Calculated properties

compound  case  theory  remark  result
Mn at the Σ9 (114)[1-10] symmetric tilt boundary in face-centred cubic Cu  replacing Cu, 3.69 solute atoms per nm²  PBEsol + Landauer transport  the same calculation in r2SCAN missed its lab check on pure metals' clean boundaries; a lower structure may exist; what a magnetic solute adds depends strongly on the functional; may not be converged  specific resistance added to the clean boundary's 0.119 fΩ m²; specific resistance 0.237 fΩ m²; mean electron reflection probability 21.2 %; Landauer conductance per area 0.8948 ×10¹⁵ S/m²
amorphous In-Zn oxide (In:Zn = 5:1)  O atom (bonded to 3 In at 2.08 to 2.19 Å), defect-free, quenched sample 2  LAK on r²SCAN geometries  such values missed their lab check; a learned potential made the glass  quadrupole coupling C_Q of ¹⁷O 3.82 MHz
fluorinated wz-ZnO(10-10), 11.9 F nm⁻²  ligand transfer F* + SiHCl(CH3)2 → H* + SiFCl(CH3)2, which hands H to a top Zn atom (originally bonded to 4 F and 1 O), simulation cell with a 1.34 nm² cross-section parallel to the surface  transition-state theory on HSE06-D3(BJ)//r²SCAN+rVV10  r2SCAN+rVV10 missed its lab check on barriers; other bonds change too; the surface is metastable, as it has a lower form  log10 of the rate of crossing the barrier in s⁻¹ (from the gas at 1 Torr, per free site, 150 °C) -0.2; log10 of the rate of crossing the barrier in s⁻¹ (from the gas at 1 Torr, per free site, 250 °C) -0.1; log10 of the rate of crossing the barrier in s⁻¹ (from the gas at 1 Torr, per free site, 350 °C) 0.0; log10 of the rate constant of crossing the barrier in s⁻¹ (from the adsorbed state, 150 °C) 5.4; log10 of the rate constant of crossing the barrier in s⁻¹ (from the adsorbed state, 250 °C) 6.7; log10 of the rate constant of crossing the barrier in s⁻¹ (from the adsorbed state, 350 °C) 7.6
rock salt Al0.83Sc0.17N with Lu on 4.17% of the cation sites  stress-free, one quasi-random Al38Sc8Lu2N48 cell  r²SCAN+rVV10  -  volume per cation site 18.07 Å³
gas-phase reaction Si(CH3)2(N(CH3)2)2 + SiH3NHSiH3 → Si(CH3)2(N(CH3)2)(N(SiH3)2) + HN(CH3)2  second reactant: a molecular model of an imide bridge; surface modeled: silicon nitride  transition-state theory with Eckart tunneling on PW6B95-D3(BJ)//ωB97X-D3(BJ)  not checked against measurements  log10 of the rate constant in cm³ molecule⁻¹ s⁻¹ (100 °C, high-pressure limit) -31.5; log10 of the rate constant in cm³ molecule⁻¹ s⁻¹ (200 °C, high-pressure limit) -28.4; log10 of the rate constant in cm³ molecule⁻¹ s⁻¹ (300 °C, high-pressure limit) -26.4; log10 of the rate constant in cm³ molecule⁻¹ s⁻¹ (400 °C, high-pressure limit) -24.9
elementary step SiH$_3$SiH$_2$* + * → SiH$_3$* + SiH$_2$* on Ru(0001)  -  optB88-vdW//rev-vdW-DF2  the same calculation in rev-vdW-DF2 missed its lab check; an adsorbate has partly split  activation barrier from the adsorbed reactant 0.28 eV
the gas-phase reaction Ge(iPr-amd)2 + H2O → Ge(OH)(iPr-amd) + HiPr-amd  iPr-amd: N,N'-diisopropylacetamidinato  ωB97M-V//PBE0-D3(BJ)  not checked against measurements  reaction enthalpy at 298 K -18.3 kJ/mol; Gibbs energy of reaction at 298 K and 1 bar -43 kJ/mol; Gibbs energy of reaction at 500 K and 1 bar -60 kJ/mol; Gibbs energy of reaction at 700 K and 1 bar -76 kJ/mol
a shorted capacitor of polar (Pca21) ZrO2 (001) between RhAl(110) electrodes  8 cation planes thick, CsCl-type RhAl strained to fit the film, abrupt single-domain model, polarization counted from cubic fluorite  HSE06 band edges on the r²SCAN+rVV10 line-up  this method missed its lab check  electron barrier (interface that the polarization points away from) 2.05 eV; electron barrier (interface that the polarization points toward) 2.29 eV; hole barrier (interface that the polarization points away from) 3.50 eV; hole barrier (interface that the polarization points toward) 3.26 eV
clean W(110) surface  reaction HfCp2Cl2 → C10H9Cl2Hf* + H* (by C-H scission; HfCp2Cl2 = dichlorobis(cyclopentadienyl)hafnium) at a full inhibitor layer of butanethiol (bound by BuSH → C4H9* + S* + ½ H2; 2.7 per nm²), cell footprint 1.48 nm²  r²SCAN+rVV10  the inhibitors move aside, over an unknown barrier  Bader charge of the reacting C atom at the transition state -0.46 e; Bader charge of the reacting H atom at the transition state -0.14 e
Rh(211) bearing a Cp adlayer  1.78 nm² of surface per periodic cell  optB88-vdW//rev-vdW-DF2  not checked against measurements  mean formation energy per adsorbate (3.9 per nm², against CH4(g) and H2(g)) 4.44 eV; mean formation energy per adsorbate (4.5 per nm², against CH4(g) and H2(g)) 4.74 eV
unsupported 6-cation-layer (001) slab cleaved from ferroelectric o-HfO$_2$ (Pca21)  P along [001], double-sided H$_2$O adsorption (2 per face) with 1 H⁺ removed at P+ and re-adsorbed at P−, all per 26 Å² cell  r²SCAN+rVV10  not checked against measurements  mean bond length of O bound to 2 cations (at the polarization's positive face) 2.01 Å; mean Bader charge of O bound to 2 cations (at the polarization's positive face) -1.30 e; mean bond length of OH bound to 2 cations (at the polarization's positive face) 2.16 Å; mean Bader charge of OH bound to 2 cations (at the polarization's positive face) -0.68 e
Ga$_2$O$_3$ with an amorphous structure  O atom (bonded to 3 Ga; 3.56 Å from the defect) at an O vacancy holding one H (charge +1; as H on metal; the missing O was bonded to 3 Ga; nearest metals Ga at 1.7 Å, Ga at 1.8 Å, Ga at 2.4 Å, Ga at 3.0 Å and Ga at 3.1 Å)  LAK on r²SCAN geometries  such values missed their lab check; a learned potential made the glass; includes a lasting rearrangement of the glass  quadrupole coupling C_Q of ¹⁷O 5.01 MHz